When monoclinic NaSr2LaS4 (P2/m, #10) is calculated with PBEsol, the incompressibility is 52 GPa.
When rhombohedral In4BP5 (R3m, #160) is calculated with PBEsol, the incompressibility is 73 GPa.